Computed values

| Crystal | Space group | Case | Functional | Result |
|---|---|---|---|---|
| NbW2CrP2 | P4mm | - | PBE+rVV10L | theoretical band gap 0.0 eV |
| CdZn2In2O6 | R3m | neutral In_Cd defect, vs. pure elements, 44 atoms/cell | DFT (PBE) | formation energy -0.8 eV |
| 1T-HfS2 | P-3m1 | two-dimensional structure, 2-layer slab | DFT (LDA) | theoretical smallest direct gap 1.823 eV |
| Fe | - | (111)-oriented film, ca. 7 Å thick, outermost iron exchanged for nickel | DFT (PBEsol) | theoretical band gap 0.0 eV |
| (100) KZnBi surface | P4/nmm | 4.7 Å thick | rSCAN | ionization energy 2.9 eV |
| delafossite CuRhO2 | R-3m | - | PBE+rVV10L | theoretical smallest direct gap 0.991 eV |
| Ge4S2SeTe | Pm | - | rev-vdW-DF2 | volume 23 Å³ per atom |
| (11-20) Fe5Ni surface | R-3m | 5.8 Å thick | DFT (PBE) | surface energy 1.4 J/m² |